DFT results

Within r²SCAN+rVV10, the etch step (*CH2)Si(CH3)3 + HF(g) → *CH3 + SiF(CH3)3(g) (HF breaking the last Si-C back bond) on (101) surface of α-cristobalite SiO2 with a single-silanol density of 4.9 nm⁻² (A_cell = 1.63 nm²) (remark: not checked against measurements) is found to have a pre-reaction adsorption energy (negative = favorable) of -0.67 eV, a relative energy of the separated products (separated reactants = 0) of -1.29 eV, a reaction energy E_rxn (separated reactants to separated products, best of the sites sampled) of -1.37 eV, a reaction energy from separated reactants to adsorbed products of -1.92 eV and an E_des of the gaseous product of 0.63 eV.